H₂ScV (space group #47)
functional: DFT (PBEsol)
volume: 10.0 Å³ per atom